Simulation summary

## SrAg$_2$Te$_2$ (space group P$\bar{3}$m1)
HISS results
electron effective mass: 0.15 m₀

## Ba4Ta2O9 (space group P63/m), -2.4% uniaxial strain along [1-100]
DFT-HSE06 results
computed direct gap E$_g$,dir: 5.609 eV
strain-induced change in total energy: 3.577 meV atom⁻¹
σ$_{uniaxial}$ (tensile > 0): -2.526 GPa

## MgScAlTe4 (space group I-4)
DFT-r2SCAN results
electron effective mass: 0.57 m₀

## F (space group R-3m), at 2 GPa
rVV10 results
remark: doubtful: two programs disagree under rVV10
hole effective mass (harmonic mean over directions): 2.925 m₀

## Pb$_3$Zn$_3$S$_2$Se$_4$ (space group P$\bar{3}$m1)
DFT-r2SCAN results
cell volume per atom: 22.9 A^3/atom

## MgHfPtZn (space group P4$_2$/mmc)
DFT-HSE06 results
cell volume per atom: 17.2 A^3/atom

## TaNb$_2$N$_3$ (space group R32)
DFT-r2SCAN results
ρ$_{calc}$: 10.45 g cm⁻³
average nearest-neighbor distance ⟨d$_{NN}$⟩: 2.224 Å
length of lattice vector a: 5.105 Å
c lattice constant: 8.638 Å
mean Nb-site bond distance (CN = 6): 2.232 Å

## LaCo$_3$CuC (space group P6/mmm)
MS-PBEl results
remark: doubtful: it includes the strain energy of another functional's geometry
formation energy per atom: -0.10 eV/atom

## TbAuCu$_4$ (space group F$\bar{4}$3m)
DFT-PBEsol results
DOS spin polarization near E$_F$: -69.53 %

## Ba$_2$BiO$_3$F (space group P4/nmm)
DFT-HSE06 results
ρ$_{calc}$: 6.463 g cm⁻³
average nearest-neighbor distance ⟨d$_{NN}$⟩: 2.313 Å
length of lattice vector a: 4.562 Å
c lattice constant: 13.59 Å
mean Bi-site bond distance (CN = 5): 2.248 Å

## Pd$_9$AuSn$_2$ (space group P4/mmm)
PET-OMat-S (machine-learned potential) results
formation energy per atom: -0.36 eV/atom

## LiIBr2 (space group P63/mmc)
DFT-PBEsol results
remark: doubtful
static ε$_r$: 12.0

## ScGeSbSe$_4$ (space group R3m)
r2SCAN+rVV10 results
cell volume per atom: 25.1 A^3/atom

## Pb$_5$S$_2$SeTe$_2$ (space group C2/m)
DFT-PBEsol results
cell volume per atom: 29.0 A^3/atom

## ZrNb$_2$Si$_3$Ge$_3$ (space group C2)
SevenNet-l3i5 (machine-learned potential) results
formation energy per atom: -0.46 eV/atom

## RuCo$_3$Si$_8$ (space group Cmmm), pressurized to 4 GPa
DFT-r2SCAN results
length of lattice vector a: 7.524 Å
unit cell dimension b: 10.91 Å
c lattice constant: 3.751 Å
ρ$_{calc}$: 5.418 g cm⁻³
average nearest-neighbor distance ⟨d$_{NN}$⟩: 2.290 Å
shortest bond length from Ru to its first coordination sphere: 2.398 Å

## Co$_2$NiCu$_3$Sn$_2$ (space group Pm)
SOGGA11 results
DOS near E$_F$ (about ±0.2 eV): 0.793 states/eV per atom
DOS spin polarization near E$_F$: -32.47 %
max. atomic spin moment m$_s$: 0.833 Bohr magnetons

## Pd2Rh2Cu (space group Cmcm)
DFT-HSE06 results
formation energy per atom: 0.08 eV/atom

## InGaZnO$_4$ (IGZO) (space group R3m), strained +4.5% in shear between [11$\bar{2}$0] and [1$\bar{1}$00]
DFT-HSE06 results
computed direct gap E$_g$,dir: 2.941 eV
strain-induced change in total energy: 4.702 meV atom⁻¹
shear stress: 2.839 GPa
experiment: unstrained InGaZnO4 (R-3m): band gap = 3.5 eV (single crystal)

## HfMoS$_2$Te$_2$ (space group P$\bar{6}$m2)
BEEF-vdW results
formation energy per atom: -0.84 eV/atom

## Lu$_4$ScAl$_5$ (space group P4/mmm)
PET-OMat-S (machine-learned potential) results
lowest optical-branch frequency at the BZ center (negative for an imaginary mode): 54.80 1/cm

## Zr$_4$Ni$_4$Si$_3$Ge (space group Pm)
DFT-r2SCAN results
formation energy per atom: -0.91 eV/atom

## Mn$_2$Fe$_3$In$_3$ (space group Pmmm)
MACE-MPA-0 (machine-learned potential) results
remark: without LO-TO splitting
top zone-centre optical mode: 216 1/cm

## Nb3Si4C7 (space group R3m)
DFT-r2SCAN results
ρ$_{calc}$: 4.704 g cm⁻³
average nearest-neighbor distance ⟨d$_{NN}$⟩: 1.950 Å
length of lattice vector a: 3.185 Å
c lattice constant: 57.29 Å
mean Nb-site bond distance (CN = 4): 2.075 Å